DFT results

DFT-HSE06 gives CuIn5 (space group P4/mmm, #123) (under biaxial strain of -3% in the (100) plane) a theoretical energy band gap of 0.00 eV.
DFT-PBEsol gives MoFe4Au (space group F-43m) (-2% biaxial strain in the (001) plane) (remark: doubtful) a crystallographic density D_x of 11.93 g cm⁻³, a mean nearest-neighbor separation of 2.434 Å, a minimum distance from Au to its nearest neighbors of 2.713 Å, a first-shell Au bond distance (max.) of 2.859 Å and a strain perpendicular to the (001) plane of 1.954 %.
SCAN+rVV10 predicts that RbCuMnTe2 (space group I-4m2, #119) has a magnetic moment of 1.00 Bohr magnetons per atom.
HSEsol+SOC predicts that Ca2PdAu3In2 (space group P3m1) has a theoretical energy band gap of 0.00 eV.
DFT-r2SCAN gives a sheet of CdSn5O6 (isotropic in-plane strain of -0.8%) (remark: doubtful) an electron affinity (EA) of 3.31 eV.
SevenNet-l3i5 (machine-learned potential) gives Au2NiIn (space group I4/mmm, #139) a frequency of the lowest Γ-point optical mode (negative values denote imaginary frequencies) of 48.50 cm-1.
DFT-r2SCAN predicts that SnGe5Pb2 (space group Pmm2) has an E_f of 0.16 eV/atom.
LAK predicts that Al2B3N3Sb2 (space group R3m) (remark: doubtful: it includes the strain energy of another functional's geometry) has an E_f of 0.09 eV/atom.
DFT-HSE06 predicts that NaCrHfTe4 (space group Cm, #8) has a theoretical energy band gap of 0.51 eV.
DFT-PBEsol gives Sc3Zr2Co2 (space group C2/m) an electronic DOS in a window of about ±0.2 eV centered on the Fermi energy of 1.105 states/eV per atom.
DFT-PBEsol predicts that Ga2Al3P5 (space group R3m) has a hole conductivity effective mass (directional harmonic mean) of 0.278 m_e.
DFT-PBEsol gives AgAlGeO4 (space group I-4, #82) a theoretical smallest valence-to-conduction band gap at the same k-point of 0.999 eV.
DFT-PBEsol predicts that NaLi2MoO4 (space group I-4, #82) has a magnetic moment of 0.12 Bohr magnetons per atom.
DFT-r2SCAN gives D019 Fe3Ga (under biaxial strain of -1% in the (0001) plane) a magnetic moment of 1.78 Bohr magnetons per atom.
DFT-r2SCAN predicts that TiVO4 (space group I4_1md, #109) (-1% axial strain in the [100] direction) (remark: doubtful: the reference from which the result counts may be unsound) has a strain averaged over the two transverse directions of 0.280 %.
DFT-r2SCAN predicts that SrCo2B2 (space group Fddd, #70) has an E_f of -0.20 eV/atom.